We ran PBEsol on HSE06 geometries on the Mn_Ga defect in InGaZnO4 [P2/m, #10] (Ga and Zn ordered in rows, charge 0, spin 2, about Cs symmetry, nucleus: Ga with 5 O at 1.87 to 2.18 Å, 3.33 Å from the atom with the most spin, mean of 2 alike) (remark: the isotropic part lacks core polarization) and found that its isotropic hyperfine parameter a(⁶⁹Ga) is 19.1 MHz and its axial hyperfine coupling constant b of ⁶⁹Ga (with A∥ = a + 2b) is 0.76 MHz. When the Na_Ga defect in monoclinic Ga2O3 (charge -1, spin 1/2, on the Ga site with 6 O at a mean 2.00 Å, about C1 symmetry, nucleus: Ga with 4 O at 1.83 to 1.85 Å, 3.16 Å from the atom with the most spin) is calculated with HSE06 (remark: the isotropic part lacks core polarization), the isotropic hyperfine parameter a(⁶⁹Ga) is -6.71 MHz and the axial hyperfine coupling constant b of ⁶⁹Ga (with A∥ = a + 2b) is 0.39 MHz.